Computed values

TiO2 (rutile), coherent (111) film in the C2 phase at +0.5% biaxial strain, ideal rutile axes chosen so that a ≤ b | PBEsol (remark: the same calculation in r2SCAN+rVV10 missed its lab check; its symmetry isn't settled; r2SCAN+rVV10 missed a lab check of how strain shifts anatase's soft mode; undoped rutile TiO2 comes out much too soft) | frequency of the a-polarised soft phonon: 88 cm⁻¹ | soft-mode frequency ωs in the b direction: 88 cm⁻¹ | soft-mode frequency along the c axis: 72 cm⁻¹ | soft-mode fraction of the ionic dielectric constant along a: 0.12 | b-axis soft-mode contribution normalized to the b-axis ionic dielectric constant: 0.12 | relative contribution of the soft mode to the lattice dielectric constant along c: 0.61